Computed values

## Mo2PdO7 (P1, no. 1)
an optimally tuned hybrid (PBE-based, with a spin-orbit correction) results
min. direct gap minus Eg (optimally tuned hybrid DFT): 0.14 eV

## VBO4 (I-4)
an optimally tuned hybrid (PBE-based) results
min. direct gap minus Eg (optimally tuned hybrid DFT): 0.00 eV
tuned short-range Fock exchange fraction α: 23.5 %
second central moment of the Wannier function used in the tuning procedure: 1.79 Å²

## AlLaPbS4 (P21, no. 4)
an optimally tuned hybrid (PBE-based, with a spin-orbit correction) results
min. direct gap minus Eg (optimally tuned hybrid DFT): 0.08 eV

## Ba2CaNbO6H (Cm, no. 8)
an optimally tuned hybrid (PBE-based, with a spin-orbit correction) results
min. direct gap minus Eg (optimally tuned hybrid DFT): 0.00 eV

## sodium tin bromide (R3c, no. 161)
an optimally tuned hybrid (PBE-based, with a spin-orbit correction) results
min. direct gap minus Eg (optimally tuned hybrid DFT): 0.02 eV

## GaMg3LiO5 (Cm, no. 8)
an optimally tuned hybrid (PBE-based, with a spin-orbit correction) results
min. direct gap minus Eg (optimally tuned hybrid DFT): 0.02 eV

## TeO2 (Fdd2)
an optimally tuned hybrid (PBE-based, with a spin-orbit correction) results
min. direct gap minus Eg (optimally tuned hybrid DFT): 0.59 eV

## zinc silicon phosphide (Pna21, no. 33)
an optimally tuned hybrid (PBE-based, with a spin-orbit correction) results
min. direct gap minus Eg (optimally tuned hybrid DFT): 0.00 eV